Computed values

* MgZn<sub>6</sub>Se<sub>6</sub>Te (space group R3m, #160): DFT (PBEsol) (remark: doubtful: the gap is so narrow that the bands may be inverted) mean electron effective mass 0.09 electron masses